Simulation summary

[DFT-PBEsol] Ba2LuSbO6 in Fm-3m (remark: without LO-TO splitting): ω_max(Γ) = 746 cm-1
[DD-RSH-CAM] Mg2Si2PSbAs2 in C2, -1.5% biaxial strain in the (001) plane: calculated smallest direct gap = 1.544 eV
[LC-ωPBE] 6H-SiC in P63mc, +1% biaxial strain in the (10-10) plane: calculated smallest direct gap = 9.142 eV; vs measured: unstrained SiC (3C, F-43m): smallest direct gap = 6.0 eV (298 K)
[PET-OMat-S (machine-learned potential)] ZnMg₄Se₂Te₃ in R3m: V/N = 31 Å³ per atom
[DFT-HSE06] wurtzite CdO in P63mc, +2% uniaxial strain along [1-100]: calculated smallest direct gap = 0.871 eV; vs measured: unstrained CdO (Fm-3m): smallest direct gap = 2.28 eV
[DFT-HSE06] TlCoCl3 in P63/mmc, -1.6% biaxial strain in the (10-10) plane (remark: doubtful): calculated band gap Eg = 3.0 eV
[vdW-DF3-opt2] GeBi₂Se₄ in R3m: V/N = 28 Å³ per atom
[HSE06+BSE] NaLiSrBr4 in Cm, at 3 GPa: lowest direct exciton binding energy = 0.743 eV, refractive index at 589 nm including excitonic effects = 1.971